PBEsol0 gives SiS2 (Pa-3) a calculated bandgap of 0.6 eV. DFT (PBE) gives CdZnS2 (P3m1) (remark: without LO-TO splitting) a maximum zone-center phonon frequency (no LO-TO splitting) of 307 1/cm. DFT (PBEsol) predicts that Cd3PSb (Pmm2) (+1% biaxial strain in the (001) plane) has a density of states N(E) averaged over approximately E<sub>F</sub> ± 0.2 eV of 0.187 states/eV per atom, an energy difference ΔE with respect to the unstrained lattice of 0.951 meV/atom and an average in-plane stress (σ<sub>xx</sub> + σ<sub>yy</sub>)/2 (tensile > 0) of 0.689 GPa. r2SCAN meta-GGA predicts that Ti<sub>2</sub>W<sub>3</sub> (Fmmm, orthorhombic) has a calculated bandgap of 0.0 eV. MACE-MPA-0 (machine-learned potential) gives Ir<sub>3</sub>LuB<sub>2</sub> (P6/mmm, hexagonal) a V/N of 13 Å³/atom. DFT (PBEsol) predicts that HfScTi2Si4 (Pm) has a mean Sc-site bond distance (CN = 7) of 2.740 angstrom. DFT (PBEsol) gives Nb<sub>2</sub>TaZrN<sub>4</sub> (Pmm2, orthorhombic) (-2% biaxial strain in the (001) plane) a density of states N(E) averaged over approximately E<sub>F</sub> ± 0.2 eV of 0.314 states/eV per atom, an energy difference ΔE with respect to the unstrained lattice of 18.23 meV/atom and an average in-plane stress (σ<sub>xx</sub> + σ<sub>yy</sub>)/2 (tensile > 0) of -14.02 GPa. DFT (PBEsol) predicts that GeSb<sub>2</sub>Te<sub>4</sub> (R-3m, rhombohedral) (-0.5% biaxial strain in the (0001) plane) has a V/N of 29 Å³/atom. DFT (PBEsol) gives SnCO<sub>4</sub> (Cc, monoclinic) (+2% biaxial strain in the (001) plane) a calculated smallest valence-to-conduction band gap at the same k-point of 2.516 eV. DFT (PBEsol) predicts that ThNi2P2 (P4/nmm) (+2.25% biaxial strain in the (100) plane) has a density of states N(E) averaged over approximately E<sub>F</sub> ± 0.2 eV of 0.450 states/eV per atom, an energy difference ΔE with respect to the unstrained lattice of 11.38 meV/atom and an average in-plane stress (σ<sub>xx</sub> + σ<sub>yy</sub>)/2 (tensile > 0) of 5.345 GPa. DFT (PBE) gives Sn2Ge3Si3 (Pm) a formation energy per atom of 0.1 eV atom⁻¹. MACE-MPA-0 (machine-learned potential) gives TiSiO4 (P-3m1) (remark: without LO-TO splitting) a maximum zone-center phonon frequency (no LO-TO splitting) of 1086 1/cm. DFT (PBE) gives AlIn<sub>2</sub>PAs<sub>2</sub> (Cm, monoclinic) a V/N of 26 Å³/atom. EAM (force field) gives TiMo<sub>3</sub> (Pm-3n, cubic) a lowest optical-branch frequency at the BZ center (negative for an imaginary mode) of 160.6 1/cm. PET-MAD-S 1.6+D3(BJ) (machine-learned potential) predicts that AlBNP (P-6m2, hexagonal) has a G<sub>H</sub> of 48.17 GPa, a Young's modulus (Voigt–Reuss–Hill average) of 120.3 GPa, an elastic stiffness coefficient c<sub>11</sub> of 446.1 GPa, an elastic stiffness coefficient c<sub>12</sub> of 150.8 GPa, an elastic stiffness coefficient c<sub>13</sub> of 2.30 GPa and an elastic stiffness coefficient c<sub>33</sub> of 24.54 GPa. DFT (PBEsol) predicts that Al<sub>2</sub>GaScN<sub>4</sub> (Pm, monoclinic) (+1.5% uniaxial strain along [010]) has a longest Sc bond length in the first coordination shell of 2.129 angstrom and a mean ε<sub>trans</sub> of -0.441 %. vdW-DF-cx predicts that GaHgO<sub>2</sub> (Cmmm, orthorhombic) has a formation energy per atom of -1.2 eV atom⁻¹. vdW-DF-C09 predicts that TiN (P6<sub>3</sub>/mmc, hexagonal) (on the lattice of ZrN) has a density of states N(E) averaged over approximately E<sub>F</sub> ± 0.2 eV of 0.493 states/eV per atom. PBE0@PBE gives MgNa<sub>2</sub>GeO<sub>4</sub> (C2/m, monoclinic) a calculated smallest valence-to-conduction band gap at the same k-point of 5.279 eV. r2SCAN meta-GGA gives Nb<sub>5</sub>HfN<sub>6</sub> (Cmmm, orthorhombic) a V/N of 11 Å³/atom. PET-OMAD-S (machine-learned potential) predicts that AlIn<sub>5</sub>N<sub>6</sub> (P31m, trigonal) has a V/N of 15 Å³/atom. r2SCAN meta-GGA gives L12 Pt3Mn (Pm-3m) a total magnetic moment per atom of 1.2 μB per atom. Experimentally, Pt3Mn (Pm-3m) has a saturation moment per atom of 1.03 μB (Cu3Au type, 77 K). DFT (PBE) predicts that ordered Cd<sub>0.75</sub>Zn<sub>0.25</sub>O (P-1, triclinic) (Cm order) has an energy relative to the C2/m ordering of 0.001 meV/atom. PBE+D3(BJ) predicts that Rb2Ge2Br3I3 (Cm) has an effective mass of electrons of 0.11 mₑ. GW (G0W0@LDA) predicts that NaCl-type NaH has a calculated bandgap of 5.9 eV. DFT-LDA gives MgCl<sub>2</sub> (P4<sub>2</sub>/mnm, tetragonal) a calculated smallest valence-to-conduction band gap at the same k-point of 4.320 eV. In experiments on MgCl2 (R-3m), the band gap is 9.2 eV. DFT (PBEsol) gives Na<sub>6</sub>SiWO<sub>8</sub> (P2, monoclinic) (-0.5% biaxial strain in the (100) plane) a V/N of 12 Å³/atom. DFT (PBEsol) predicts that In<sub>3</sub>As<sub>2</sub>Sb (P1, triclinic) (+0.75% biaxial strain in the (010) plane) (remark: doubtful: it relaxed to a cell whose proportions differ from the given one's by over 8%) has a calculated bandgap of 0.0 eV. DFT (PBE) predicts that Mn6IrGe4 (R-3m) has a maximum site-projected spin moment of 2.490 Bohr magnetons. mBJ predicts that GeSi<sub>2</sub> (Cm, monoclinic) (at 6 GPa) has a calculated smallest valence-to-conduction band gap at the same k-point of 1.131 eV. DFT-LDA gives Co2P (Fm-3m) (+2.25% biaxial strain in the (001) plane) (remark: without LO-TO splitting) a maximum zone-center phonon frequency (no LO-TO splitting) of 416 1/cm. MS2 predicts that Ca4SeTe3 (P-4m2) (remark: doubtful: it includes the strain energy of another functional's geometry) has a formation energy per atom of -1.6 eV atom⁻¹.